r2SCAN meta-GGA gives Y2Ga3 (I4/mmm) a shear modulus of 26 GPa and a Young's modulus of 69 GPa.

r²SCAN+rVV10 predicts that Ca2BiO2(AsO4) (Cmc21) has a shear modulus of 35 GPa and a Young's modulus of 92 GPa.

r2SCAN meta-GGA predicts that zinc-blende ZnPo has a shear modulus of 20 GPa and a Young's modulus of 51 GPa.

r2SCAN meta-GGA gives ordered TaGa1.5Al1.5 (P-4m2) a shear modulus of 108 GPa and a Young's modulus of 259 GPa.

r²SCAN+rVV10 gives TlBiP2Se6 (P2_1/c) a shear modulus of 13 GPa and a Young's modulus of 33 GPa.

r²SCAN+U gives InMoO4 (Cmmm) a shear modulus of 88 GPa and a Young's modulus of 232 GPa.

r2SCAN meta-GGA gives Hg6Si2O7 (C2/m) a shear modulus of 24 GPa and a Young's modulus of 65 GPa.

r2SCAN meta-GGA gives ordered Mg0.2Zn0.8Se (P3m1) a shear modulus of 26 GPa and a Young's modulus of 68 GPa.

r²SCAN+U+rVV10 gives Ca2Ti3O8 (C2/m) a shear modulus of 60 GPa and a Young's modulus of 159 GPa.

r²SCAN+rVV10 predicts that Ho2MgSn2 (P4/mbm) has a shear modulus of 49 GPa and a Young's modulus of 120 GPa.

r²SCAN+rVV10 predicts that ordered FeGe0.5Si0.5 (P4/mmm) has a shear modulus of 89 GPa and a Young's modulus of 239 GPa.

r2SCAN meta-GGA predicts that Ti2Si3 (Fmmm) has a shear modulus of 103 GPa and a Young's modulus of 247 GPa.

DFT-LDA gives Sr3Ag4Ga4 (Immm) a shear modulus of 19 GPa and a Young's modulus of 52 GPa.

r²SCAN+rVV10 gives CaGa2O4 (P2_1) a shear modulus of 41 GPa and a Young's modulus of 101 GPa.

r2SCAN meta-GGA gives Ti4CO (I4_1md) a shear modulus of 107 GPa and a Young's modulus of 271 GPa.

r2SCAN meta-GGA predicts that La3NS3 (Pnma) has a shear modulus of 29 GPa and a Young's modulus of 74 GPa.